DFT results

Y5SnSe4(100) surface (I4/m, #87), 13.7-Å-thick slab / HSE06 hybrid DFT (remark: doubtful) / density of states within about 0.2 eV of the Fermi level 0.374 states/eV per atom
SrSn4 (Cmcm, #63) / EV93 / density of states within about 0.2 eV of the Fermi level 0.510 states/eV per atom
Ta5W4 (I4/mmm, #139) / HISS / density of states within about 0.2 eV of the Fermi level 0.652 states/eV per atom
VMo4GeSi2(101) surface (I4/mcm, #140), 6.5-Å-thick slab / BLYP / density of states within about 0.2 eV of the Fermi level 0.812 states/eV per atom
Pt2Zn4AlSi(11-20) surface (P-6m2, #187), 10.4-Å-thick slab / BLYP / density of states within about 0.2 eV of the Fermi level 0.265 states/eV per atom
PtAuBi2(11-20) surface (R-3m, #166), 6.0-Å-thick slab / DFT (PBEsol) / density of states within about 0.2 eV of the Fermi level 0.566 states/eV per atom
MoSi2-type Ti2Pd(101) surface, 14.7-Å-thick slab / r2SCAN+SOC / density of states within about 0.2 eV of the Fermi level 0.858 states/eV per atom
Sc4CS3(100) surface (I4/mmm, #139), 10.1-Å-thick slab / r2SCAN+D3(BJ) / density of states within about 0.2 eV of the Fermi level 0.336 states/eV per atom
GaAl2N2P (P3m1) / r2SCAN meta-GGA / density of states within about 0.2 eV of the Fermi level 0.059 states/eV per atom
LaRh2CoGa4 (R-3m) / WC / density of states within about 0.2 eV of the Fermi level 0.424 states/eV per atom
Ti3CN2(100) surface (P4/nmm, #129), 9.0-Å-thick slab / r2SCAN meta-GGA / density of states within about 0.2 eV of the Fermi level 0.402 states/eV per atom
MnFe2Ni3 (C2/m), (100) surface, 3.7 Å film / r2SCAN meta-GGA / density of states within about 0.2 eV of the Fermi level 0.677 states/eV per atom / spin polarisation near the Fermi level -55.78 % / largest spin moment on one atom 3.631 μB
ordered Mg1.5Zn1.5La(11-20) surface (R3m, #160), 5.0-Å-thick slab / HSE06 hybrid DFT (remark: doubtful) / density of states within about 0.2 eV of the Fermi level 0.545 states/eV per atom
Nb6Mo5Ge(001) surface (Immm, #71), 6.8-Å-thick slab / r2SCAN meta-GGA / density of states within about 0.2 eV of the Fermi level 1.108 states/eV per atom
Y2ScCu3(101) surface (P4/mmm, #123), 15.9-Å-thick slab / DFT (PBEsol) / density of states within about 0.2 eV of the Fermi level 0.747 states/eV per atom
LaAlSi2(11-20) surface (P-3m1, #164), 4.2-Å-thick slab / HISS+SOC / density of states within about 0.2 eV of the Fermi level 0.288 states/eV per atom
CaAg2GeSi(100) surface (I4mm, #107), 4.3-Å-thick slab / DFT-LDA / density of states within about 0.2 eV of the Fermi level 0.565 states/eV per atom
Au4Cu2Zn3 (C2/m, #12) / r2SCAN meta-GGA / density of states within about 0.2 eV of the Fermi level 0.266 states/eV per atom
InSn3 (P63/mmc), (0001) surface, 10.9 Å film / WC (remark: doubtful) / density of states within about 0.2 eV of the Fermi level 0.482 states/eV per atom
Ta2Sn(101) surface (I4/mmm, #139), 9.8-Å-thick slab / r2SCAN meta-GGA / density of states within about 0.2 eV of the Fermi level 0.858 states/eV per atom
Co2Pd2Ni (R3m, #160) / DFT (PBEsol) / density of states within about 0.2 eV of the Fermi level 1.173 states/eV per atom / spin polarisation near the Fermi level -60.36 % / shear modulus (Hill average) 92.22 GPa / Young's modulus (Hill average) 242.6 GPa / elastic constant C11 376.3 GPa / elastic constant C12 151.3 GPa
PtPb2 (I4/mcm), (100) surface, 10.5 Å film / SOGGA / density of states within about 0.2 eV of the Fermi level 0.642 states/eV per atom
Ni3CuAl2(100) surface (Cmmm, #65), 5.2-Å-thick slab / HSE06 hybrid DFT / density of states within about 0.2 eV of the Fermi level 0.446 states/eV per atom
MnFe4PtNi2(010) surface (Cm, #8), 4.1-Å-thick slab / HSE06 hybrid DFT / density of states within about 0.2 eV of the Fermi level 0.192 states/eV per atom / spin polarisation near the Fermi level -0.37 % / largest spin moment on one atom 4.312 μB
Ni7Cu2 (P-31m, #162) / r2SCAN meta-GGA / density of states within about 0.2 eV of the Fermi level 1.071 states/eV per atom / spin polarisation near the Fermi level -71.32 % / largest spin moment on one atom 0.731 μB
Co3PtNi3 (P63/m), (0001) surface, 6.1 Å film / r2SCAN meta-GGA / density of states within about 0.2 eV of the Fermi level 1.065 states/eV per atom / spin polarisation near the Fermi level -69.82 % / largest spin moment on one atom 2.113 μB
Pt2Au(100) surface (I4/mmm, #139), 4.2-Å-thick slab / HSE06 hybrid DFT / density of states within about 0.2 eV of the Fermi level 0.929 states/eV per atom
Mn2Pd3(001) surface (I4/mmm, #139), 15.5-Å-thick slab / PBEsol+SOC (remark: not the ground state) / density of states within about 0.2 eV of the Fermi level 0.511 states/eV per atom / largest spin moment on one atom 3.901 μB / largest orbital moment on one atom, in size 0.028 μB
LaAu3As2(010) surface (P-1, #2), 14.1-Å-thick slab / r2SCAN meta-GGA / density of states within about 0.2 eV of the Fermi level 0.139 states/eV per atom
NbNi3, (001)-oriented film, ~14 Å thick, outermost Nb replaced by Ta / DFT (PBEsol) / density of states within about 0.2 eV of the Fermi level 0.629 states/eV per atom
YCu4Al2(101) surface (I4/mmm, #139), 11.9-Å-thick slab / HSE06 hybrid DFT / density of states within about 0.2 eV of the Fermi level 0.263 states/eV per atom
La2NiCuO6, (11-20)-oriented film, ~11 Å thick, outermost O replaced by S / DFT (PBEsol) / density of states within about 0.2 eV of the Fermi level 0.364 states/eV per atom